Computed values

With HSE, we obtain for AgYCaSe₃ (Cmcm) a crystallographic density Dx of 5.328 g/cm³, a mean NN distance of 2.711 angstrom, an a-axis length of 4.079 angstrom, a b of 13.49 angstrom, a lattice parameter c of 10.73 angstrom and an average nearest-neighbor distance at the 6-coordinate Ca site of 3.092 angstrom. With r²SCAN, we obtain for ZnAuSrSi₂ (I4̄m2) a crystallographic density Dx of 7.003 g/cm³, a mean NN distance of 2.636 angstrom, an a-axis length of 4.314 angstrom, a lattice parameter c of 10.35 angstrom and an average nearest-neighbor distance at the 4-coordinate Au site of 2.569 angstrom. With r²SCAN, we obtain for Hg₂Cd₄S₃Te₂Se (Cm) a crystallographic density Dx of 6.064 g/cm³, a mean NN distance of 2.601 angstrom, an a-axis length of 22.55 angstrom, a b of 4.364 angstrom, a lattice parameter c of 7.132 angstrom and an interaxial angle β in the conventional cell of 90.03 °. With r²SCAN, we obtain for Mg2Y2Cu2AsP3 (Cm) a crystallographic density Dx of 4.489 g/cm³, a mean NN distance of 2.533 angstrom, an a-axis length of 15.19 angstrom, a b of 4.064 angstrom, a lattice parameter c of 7.045 angstrom and an interaxial angle β in the conventional cell of 117.5 °. With r²SCAN, we obtain for CoPtW2P4 (P-3m1) a crystallographic density Dx of 11.01 g/cm³, a mean NN distance of 2.384 angstrom, an a-axis length of 3.362 angstrom, a lattice parameter c of 11.49 angstrom and an average nearest-neighbor distance at the 6-coordinate Pt site of 2.462 angstrom. With r²SCAN, we obtain for KAsO₃ (potassium metaarsenate) (R3̄) a crystallographic density Dx of 4.092 g/cm³, a mean NN distance of 1.984 angstrom, an a-axis length of 4.982 angstrom, a lattice parameter c of 18.35 angstrom and an average nearest-neighbor distance at the 3-coordinate K site of 2.524 angstrom. With r²SCAN, we obtain for ordered GaP₀.₄As₀.₆ (R3m) a crystallographic density Dx of 4.858 g/cm³, a mean NN distance of 2.396 angstrom, an a-axis length of 3.945 angstrom, a lattice parameter c of 48.34 angstrom and an average nearest-neighbor distance at the 4-coordinate Ga site of 2.417 angstrom. Calculations on Pt₂Hf₂Ca (I4/mmm) with r²SCAN yield a crystallographic density Dx of 11.56 g/cm³, a mean NN distance of 2.821 angstrom, an a-axis length of 4.582 angstrom, a lattice parameter c of 10.77 angstrom and an average nearest-neighbor distance at the 4-coordinate Hf site of 2.673 angstrom. With r²SCAN, we obtain for KBTiO₄ (I4̄) a crystallographic density Dx of 2.603 g/cm³, a mean NN distance of 1.710 angstrom, an a-axis length of 5.255 angstrom, a lattice parameter c of 7.473 angstrom and an average nearest-neighbor distance at the 4-coordinate K site of 2.816 angstrom. With r²SCAN, we obtain for CdPbSSe (P3m1) a crystallographic density Dx of 6.280 g/cm³, a mean NN distance of 2.633 angstrom, an a-axis length of 4.269 angstrom, a lattice parameter c of 7.216 angstrom and an average nearest-neighbor distance at the 4-coordinate Cd site of 2.644 angstrom. With r²SCAN, we obtain for ordered Al₀.₂₅Ga₀.₇₅Y (P4/mmm) a crystallographic density Dx of 5.366 g/cm³, a mean NN distance of 3.094 angstrom, an a-axis length of 5.056 angstrom, a lattice parameter c of 7.162 angstrom and an average nearest-neighbor distance at the 8-coordinate Al site of 3.107 angstrom. With r²SCAN, we obtain for ZrSnNa₂Se₃S (Pm) a crystallographic density Dx of 4.499 g/cm³, a mean NN distance of 2.779 angstrom, an a-axis length of 7.109 angstrom, a b of 3.980 angstrom, a lattice parameter c of 7.183 angstrom and an interaxial angle β in the conventional cell of 107.6 °.